DFT results

Formula, System, Functional, Remark, Infrared intensity per cell for polarization perpendicular to the surface [km/mol]
Q³ α-cristobalite SiO2(101) surface (4.9 SiOH nm⁻²), "band of the O-H stretch of hydrogen-bonded OH bonded to Si (one mode per cell) at the reacting site before the step O-HfCl3* + NH3 → O-HfCl2(NH2)* + HCl (earlier: HfCl4 binds at O-H and loses Cl as HCl), A_cell = 1.6 nm²", rev-vdW-DF2, not checked against measurements, 120